Within LDA, Cu$_{2}$YMnSe$_{4}$ [I$\bar{4}$2m] (remark: doubtful: it includes the strain energy of another functional's geometry) is found to have a formation energy of -0.48 eV per atom.
Within r²SCAN, LaCrS$_{3}$ [R$\bar{3}$] is found to have a magnetic moment of 0.00 μB per atom.